* amorphous InGaZnO4, Ga atom (bonded to 5 O; 3.83 Å from the defect) at an O vacancy (charge +2; the missing O was bonded to 1 In, 1 Ga and 1 Zn; nearest metals In at 2.1 Å, Ga at 2.3 Å, Zn at 2.4 Å, In at 3.0 Å and In at 3.4 Å): HSE06 on r2SCAN geometries (remark: such values missed their lab check; a learned potential made the glass; the sign means little, as η is near 1) ⁷¹Ga quadrupolar coupling constant C_Q -25.1 MHz